Calculated properties

Task: estimate the r²SCAN result for trigonal GaMgRh (P31m, no. 157).
Answer: density of states within about 0.4 eV of the Fermi energy 0.378 states/eV per atom

Task: estimate the PBEsol result for RhPt8Pd2 (C2/m).
Answer: density of states within about 0.4 eV of the Fermi energy 1.542 states/eV per atom, Voigt–Reuss–Hill shear modulus 77.49 GPa, E_VRH 212.4 GPa, Poisson's ratio νH in the Hill approximation 0.371, longitudinal acoustic velocity (polycrystalline average) 4.438 km/s and transverse acoustic velocity vT in polycrystalline form 2.011 km/s

Task: estimate the PBEsol result for Zr3HfTi2Pd6 (Cmmm).
Answer: density of states within about 0.4 eV of the Fermi energy 1.028 states/eV per atom, maximum zone-centre phonon frequency ω_max of the modelled cell 257.9 cm⁻¹ and ZrTiPd2–ZrHfPd2 mixing energy (P4/mmm endmembers as reference) 3.887 meV/atom

Task: estimate the LDA result for a neutral In-on-Ni antisite in Ni3AuIn2 (P-6m2) (36-atom cell).
Answer: density of states within about 0.4 eV of the Fermi energy 0.595 states/eV per atom

Q: What does r2SCAN+SOC give for a Pb dopant on a Mg site (next to 9 In and 3 Mg) in hexagonal In3Mg4 (P63/m, no. 176) (1/16 substitution)?
A: The density of states within about 0.4 eV of the Fermi energy is 0.410 states/eV per atom.

Q: What does rMS-RPBEl give for In substituting for Al in TiMn2Al (Fm-3m) (1 in 8) (remark: doubtful)?
A: The density of states within about 0.4 eV of the Fermi energy is 0.563 states/eV per atom, the spin polarization around the Fermi energy is -76.75 %, the net μ_spin per cell is 23.85 μ_B and the largest atomic spin magnetic moment is 1.976 μ_B.

Task: estimate the HSE06 result for Pd substituting for Cu in CaCu2Ga3 (P6/mmm) (1 in 12).
Answer: density of states within about 0.4 eV of the Fermi energy 0.230 states/eV per atom

Task: estimate the SOGGA result for a Sb dopant on a P site in monoclinic PSe2Sr4 (P21/m, no. 11) (1/4 substitution).
Answer: density of states within about 0.4 eV of the Fermi energy 0.452 states/eV per atom

Task: estimate the HSE06 result for Br substituting for O (site 5 of 5) in BaIrO3 (C2/c) (1 in 18).
Answer: density of states within about 0.4 eV of the Fermi energy 0.365 states/eV per atom

Task: estimate the HSE12 result for Pb substituting for In in SrPtIn (P31m) (1 in 9).
Answer: density of states within about 0.4 eV of the Fermi energy 0.373 states/eV per atom

Task: estimate the r2SCAN+rVV10 result for Mn2FePd3Ni6 (Amm2).
Answer: density of states within about 0.4 eV of the Fermi energy 0.535 states/eV per atom, spin polarization around the Fermi energy -44.66 % and largest atomic spin magnetic moment 3.900 μ_B

Task: estimate the r²SCAN result for neutral Ne in an interstitial position in tetragonal In2Mg6N (P4/mmm, no. 123) (36-atom simulation cell).
Answer: density of states within about 0.4 eV of the Fermi energy 0.299 states/eV per atom